Simulation summary

reaction Ti(N(CH3)2)2Cl2* + Si* → Ti(N(CH3)2)2Cl* + SiCl* on Si-terminated C49-TiSi2(021) (axes a < c < b)
functional: r²SCAN+rVV10//rev-vdW-DF2
remark: this method puts whole depositions too far uphill
reaction energy with each species adsorbed separately: -0.25 eV

clean (10-10) facet of AlN, ordered monolayer of the thiol C11H24OS (R-SH → RS* + H*, R = 11-hydroxyundecyl, H* on a surface anion), coverage 4.32 molecules nm⁻², 2 per surface cell
functional: rev-vdW-DF2
remark: not checked against measurements
reaction energy per molecule relative to the uncoated surface and gas-phase molecules (negative = favorable): -3.92 eV
areal reaction energy ΔE/A (uncoated surface and gas as reference, ΔE < 0 favorable): -16.9 eV/nm²

alpha-Al2O3 (R-3c), Zr_Al–Si_Al center, charge +1, spin 1/2, about C1 symmetry, nucleus: Zr with 6 O at 1.99 to 2.19 Å, part of the defect and with the most spin
functional: r²SCAN on HSE06 geometries
remark: hardly checked against measurements for such a metal; this charge is never the stable one; much of the isotropic part may be the PAW potential's error; the isotropic part is numerically unsure by about 3 MHz; the orbital term is left out, and may be large; the isotropic part lacks core polarization; in a test radical the isotropic part was over 25% off the all-electron value
isotropic hyperfine parameter a for zirconium-91: 145 MHz

clean iridium (111) surface, ordered monolayer of the carboxylic acid C7H6O2 (R-COOH → RCOO* + ½ H2, R = phenyl), coverage 3.93 molecules nm⁻², 2 per surface cell
functional: optB88-vdW on rev-vdW-DF2 geometries
remark: this kind of calculation missed its lab check; such changes were mostly too negative; noisy by about 0.05 eV
work function change upon coating: -2.09 eV